Calculated properties

## β-Ga2O3 (C2/m), C on O's site, charge +1, spin 1/2, on the O site with 3 Ga at a mean 1.87 Å, about Cs symmetry, nucleus: Ga with 5 O at 1.91 to 2.10 Å and 1 C at 2.27 Å, 2.27 Å from the atom with the most spin
r2SCAN on HSE06 geometries results
remark: this charge is never the stable one
N↑ − N↓ in the atom's Voronoi cell: 0.070 electrons

## monoclinic HfO<sub>2</sub>, N-for-O substitution complexed with a N-for-O substitution (NO–NO), charge +2, spin 1, on the O site with 3 Hf at a mean 2.08 Å and the O site with 3 Hf at a mean 2.08 Å, about C1 symmetry, nucleus: N with 1 N at 1.27 Å and 2 Hf at 2.22 to 2.26 Å, part of the defect and with the most spin
r2SCAN on HSE06 geometries results
N↑ − N↓ in the atom's Voronoi cell: 0.845 electrons

## beta-Si3N4 (P63/m), interstitial Si, charge -1, spin 1/2, about Cs symmetry, nucleus: Si with 4 N at 1.72 to 1.80 Å, 2.84 Å from the atom with the most spin, mean of 2 alike
DD-PBE0 on HSE06 geometries results
N↑ − N↓ in the atom's Voronoi cell: 0.018 electrons

## 3C-SiC (F-43m), Si-site vacancy (VSi), 3C polytype, charge +1, spin 1/2, about C2v symmetry, nucleus: C with 4 Si at 1.88 to 1.89 Å, 2.93 Å from the atom with the most spin, mean of 2 alike
r2SCAN on HSE06 geometries results
remark: a lower, rearranged state exists; the state is in doubt; may be spin-contaminated
N↑ − N↓ in the atom's Voronoi cell: 0.042 electrons

## alpha-quartz SiO2 (P3221), C on Si's site next to Mg on Si's site, charge -1, spin 1/2, about C1 symmetry, nucleus: Si with 4 O at 1.56 to 1.65 Å, 4.66 Å from the atom with the most spin
r2SCAN on HSE06 geometries results
N↑ − N↓ in the atom's Voronoi cell: 0.001 electrons

## Si, substitutional Ge dopant complexed with a substitutional Zn dopant (GeSi–ZnSi), charge +1, spin 3/2, about C3v symmetry, nucleus: Si with 4 Si at 2.36 Å, 5.95 Å from the atom with the most spin, mean of 6 alike
DFT-HSE06 results
remark: the ground state is unsure; probably depends on the cell's size; sensitive to the k-mesh
N↑ − N↓ in the atom's Voronoi cell: 0.033 electrons
net s-electron spin within the atom's projector augmented-wave sphere: 0.001 electrons
net p-electron spin within the atom's projector augmented-wave sphere: 0.015 electrons
integrated d spin density inside the atomic PAW sphere: 0.001 electrons

## GaAs, N-for-As substitution complexed with an As-site vacancy (NAs–VAs), charge 0, spin 1/2, about C1 symmetry, nucleus: Ga with 1 N at 2.04 Å and 3 As at 2.49 to 2.50 Å, 3.41 Å from the atom with the most spin
PBEsol on HSE06 geometries results
remark: this charge is never the stable one
N↑ − N↓ in the atom's Voronoi cell: 0.017 electrons

## wurtzite ZnO (P63mc), Sn on Zn's site, charge +1, spin 1/2, about C3v symmetry, nucleus: Sn with 4 O at 2.01 to 2.02 Å, part of the defect and with the most spin
DFT-HSE06 results
remark: probably depends on the cell's size
N↑ − N↓ in the atom's Voronoi cell: 0.174 electrons
net s-electron spin within the atom's projector augmented-wave sphere: 0.179 electrons
net p-electron spin within the atom's projector augmented-wave sphere: -0.011 electrons
integrated d spin density inside the atomic PAW sphere: -0.002 electrons
f-orbital spin population in the atom's PAW sphere: 0.023 electrons

## anatase TiO<sub>2</sub> (I4<sub>1</sub>/amd), Fe-for-Ti substitution (FeTi), charge +2, spin 2, about Cs symmetry, nucleus: Ti with 6 O at 1.89 to 2.03 Å, 3.02 Å from the atom with the most spin
r2SCAN on HSE06 geometries results
remark: a lower, rearranged state exists
N↑ − N↓ in the atom's Voronoi cell: 0.005 electrons

## zinc-blende SiGe (F-43m), P on Ge's site next to a vacancy of Si, an ordered alloy, charge 0, spin 1/2, about Cs symmetry, nucleus: Ge with 3 Si at 2.40 Å, with the most spin
DD-PBE0 on HSE06 geometries results
N↑ − N↓ in the atom's Voronoi cell: 0.380 electrons

## HfZrO<sub>4</sub> (Pc), N-for-O substitution (NO), polar orthorhombic phase, Hf and Zr in alternate (001) planes, charge 0, spin 1/2, on the O site with 2 Hf and 1 Zr at a mean 2.11 Å, about C1 symmetry, nucleus: Hf with 1 N at 2.10 Å and 6 O at 2.11 to 2.24 Å, 2.1 Å from the atom with the most spin
DFT-HSE06 results
remark: this charge is never the stable one
N↑ − N↓ in the atom's Voronoi cell: -0.003 electrons
net s-electron spin within the atom's projector augmented-wave sphere: -0.001 electrons
net p-electron spin within the atom's projector augmented-wave sphere: -0.001 electrons
integrated d spin density inside the atomic PAW sphere: -0.005 electrons

## wurtzite AlN (P63mc), Ge on N's site, charge +1, spin 1, about Cs symmetry, nucleus: Al with 4 N at 1.86 to 1.93 Å, 4.71 Å from the atom with the most spin, mean of 2 alike
PBEsol on HSE06 geometries results
N↑ − N↓ in the atom's Voronoi cell: 0.010 electrons